Calculations on a free-standing (100) slab of nonpolar orthorhombic (Pbcn) ZrO2 with 6 cation layers (indices for (a, b, c) = (5.0, 5.6, 5.2) Å, 1 HF(ads) per 29 Å² on each side) with r²SCAN+rVV10 (remark: not checked against measurements) yield an E_rel of the parent crystal (reference: bulk monoclinic P21/c) of 142.5 meV per cation.
With one-shot HSE06 on r²SCAN+rVV10 orbitals and geometries, we obtain for a free-standing (100) slab of nonpolar orthorhombic (Pbcn) Hf0.5Zr0.5O2 with 6 cation layers (4.9 × 5.7 × 5.2 Å cell setting, Hf/Zr ordered in alternate layers, substitutional NH on 1 O site(s) per 30 Å² of each surface) (remark: not checked against measurements) an E_rel of the parent crystal (reference: bulk monoclinic P21/c) of 82.2 meV per cation.